DFT results

When the initial uptake of methoxo(methyl)bis(methylcyclopentadienyl)hafnium with no inhibitor on bare Cu(111) versus amorphous Si2N2O with 1.7 NH2, 3.4 OH and 3.4 NH per nm² (P_prec = 10 Pa) is calculated with transition-state theory on optB88-vdW//r2SCAN+rVV10 (no better than guessing on published processes) (remark: r2SCAN+rVV10 missed its lab check on sticking probabilities; first steps on ideal surfaces, not a film's selectivity; one patch of a glass that a learned potential made; the limits are for a further step that takes 1 s or no time; the slab has a lower form; this approach missed its lab check on selectivity; uptake on Cu(111) may be too high), the lower limit of log10 of the uptake rate on Cu(111) over that on Si2N2O (150 °C) is -9.9, the lower limit of log10 of the uptake rate on Cu(111) over that on Si2N2O (250 °C) is -8.1, the lower limit of log10 of the uptake rate on Cu(111) over that on Si2N2O (350 °C) is -6.8, the upper limit of log10 of the uptake rate on Cu(111) over that on Si2N2O (150 °C) is -1.7, the upper limit of log10 of the uptake rate on Cu(111) over that on Si2N2O (250 °C) is -1.5 and the upper limit of log10 of the uptake rate on Cu(111) over that on Si2N2O (350 °C) is -1.2.